crystal & space group & case & functional & result & experiment \\
\hline
Hf2O3Se & P21 & - & r²SCAN+rVV10 & G-modulus 58 GPa; elastic modulus 154 GPa & - \\
MnVF4 & P2/m & - & r²SCAN+U & heat of formation -2.9 eV atom⁻¹ & - \\
orthorhombic barium silicide & Pnma, #62 & - & r²SCAN & ρ 3.63 g/cm3; energy relative to competing phases -30 meV per atom; cohesive energy (E$_{coh}$) 4.25 eV atom⁻¹ & density 3.54 g/cm³ (orthorhombic BaSi2 type) \\
alpha-gallium mononitride & - & (11$\bar{2}$0) slab & r²SCAN & surface formation energy 2.0 J m-2 & - \\
alpha-diarsenic tritelluride & C2/m, #12 & temperature: 300 & Boltzmann equation in r²SCAN+rVV10 & isotropic average of the lattice thermal conductivity tensor at 300 K (Boltzmann transport, r2SCAN meta-GGA) 1.27 W/m-K; smallest principal value of the lattice thermal conductivity tensor at 300 K from the Boltzmann transport equation with r²SCAN 0.57 W/m-K; ratio of largest to smallest principal lattice thermal conductivity at 300 K from the phonon Boltzmann equation at the r²SCAN level 3.95; mean relative phonon linewidth at 300 K (BTE, r2SCAN) 2.84 %; wave-like tunneling fraction of the lattice thermal conductivity at 300 K from the Boltzmann transport equation with r2SCAN 10.75 % & thermal conductivity 0.025 W/(cm K) (300 K, lattice part) \\
rock-salt lead monotelluride & - & temperature: 300, bands: hse06, carriers: holes, doping: 19 & strained cells' levels (r²SCAN, without spin-orbit coupling) & hole deformation potential 2.8 eV & - \\
Na$_5$C$_4$S$_2$ & Cmcm, #63 & - & GGA-PBEsol & ω$_{ln}$ 49.9 meV; intrinsic London penetration depth 85 nm; coherence length ξ of the defect-free superconductor 287 nm; Fermi-surface variation of the superconducting energy gap Δ 106 %; electron–phonon coupling constant times mean square phonon energy 4338 meV² & - \\
LiCaZn$_3$Al$_4$ & P4/mmm, #123 & (113) slab & GGA-PBEsol & E$_{vac}$ − E$_F$ 3.5 eV & - \\
Ti3B4N & R-3m & spin-orbit: if heavy & phonons alone in r²SCAN, at 300 K & phonon contribution to the electrical resistivity at 300 K 21.59 uOhm cm; electronic mean free path ℓ at T = 300 K from r²SCAN, with any spin–orbit coupling correction included 6.5 nm & - \\
LaSiN$_2$F & C222$_1$, #20 & - & r²SCANh & heat of formation -2.2 eV atom⁻¹ & - \\
LaY$_2$Ta$_3$O$_{12}$ & C2/c, #15 & - & r²SCAN & ρ 7.58 g/cm3; energy relative to competing phases 15 meV per atom; cohesive energy (E$_{coh}$) 7.43 eV atom⁻¹ & - \\
Nb$_6$Bi$_2$O & P$\bar{4}$m2, #115 & - & r²SCAN+rVV10 & net spin moment 0.0 μB/atom & - \\
NiCuAl$_2$ & P4/mmm, #123 & - & r²SCAN, Reuss's bound at 300 K & Reuss bulk modulus K$_R$ at 300 K (r2SCAN) 147.5 GPa & - \\
Zn2NF & Pna21 & - & r²SCAN & heat of formation -1.0 eV atom⁻¹ & - \\
Cu2CdP8 & P21/c & temperature: 300, carriers: holes, doping: 19 & strained cells' stresses (r²SCAN+rVV10) & longitudinal elastic constant supplied to AMSET 138 GPa & - \\
CuSiB6 & Cmce & - & HSE & calculated E$_{gap}$ 1.5 eV & - \\
Ge$_2$Te$_3$ & P$\bar{3}$1m, #162 & - & optB86b-vdW & heat of formation 0.0 eV atom⁻¹ & - \\
RhB & P63/mmc & - & r²SCAN & bulk modulus K 295 GPa & - \\
BaLaNb2O3N3 & Pmc21 & - & HSE & calculated E$_{gap}$ 2.6 eV & - \\
CuGaCl$_4$ & P$\bar{4}$2c, #112 & temperature: 300, bands: hse06, carriers: electrons, doping: 19 & perturbation theory (r²SCAN+U) & clamped-ion permittivity ε$_∞$ used for AMSET transport calculations 3.1 & - \\
RbAlSn$_2$Ge$_3$ & P4$_2$/mmc, #131 & - & r²SCAN & calculated E$_{gap}$ 0.0 eV & - \\
BeAl$_2$TiO$_6$ & Pnma, #62 & - & r²SCAN+U & net spin moment 0.0 μB/atom & - \\
CuAuSiTe$_3$ & P2$_1$, #4 & temperature: 600, bands: hse06, carriers: electrons, doping: 19 & perturbation theory (r²SCAN) & clamped-ion permittivity ε$_∞$ used for AMSET transport calculations 14.8 & - \\
Lu$_3$ZrN$_4$ & Pm$\bar{3}$m, #221 & - & G0W0@r²SCAN & G0W0 electron lifetime at 2 eV 5.6 fs; G0W0 electron inelastic scattering length at 2 eV 3.8 nm; G0W0 electron inelastic scattering length at 5 eV 1.4 nm & - \\